Calculated properties

formula  case  method  remark  coverage-induced shift of the transition-state energy from its clean-surface value, both relative to the gas phase [eV]
reaction Cu(hfac)(vtms)* + H* → Cu(vtms)* + Hhfac* on Al-terminated θ-CuAl2(001) precovered with 13.7 H per nm²  1.83 nm² cell, Hhfac: hexafluoroacetylacetone (enol), hfac: hexafluoroacetylacetonate, vtms: vinyltrimethylsilane, SiC5H12  rev-vdW-DF2  this method missed its lab check on clean surfaces' barriers; the surface itself rearranges; the layer rearranges into a higher form than its reference, and a lower one may exist; may include a further rebuilding of the surface; it binds differently on the clean surface; the clean surface's cell may differ in width; the clean surface's value is doubtful  1.80